Simulation summary

When neutral V_Si (site 5 of 5) in Si₅C [P2/m, No. 10] (48 atoms per supercell) is calculated with SG4, the density of states within about 0.4 eV of the Fermi energy is 0.155 states/eV per atom.
When W substituting for Si in In2Si2O7 [C2/m] (25% W) is calculated with DFT (PBEsol) (remark: doubtful: the moment doesn't fit the electron count, so bands are partly filled on this k-mesh), the net spin magnetic moment per cell is 1.531 μB and the maximum site-projected spin moment is 0.582 μB.
When a sheet of CdI2 [P-3m1] (4 layers) is calculated with rVV10, the energy of cleavage is 0.29 J/m².
We ran DFT (PBEsol) on the (11-20) face of ordered In₀.₂₅Al₀.₇₅As₀.₅Sb₀.₅ [P3m1, No. 156] (t_film = 4.2 Å) and found that its surface energy σ is 0.46 J/m².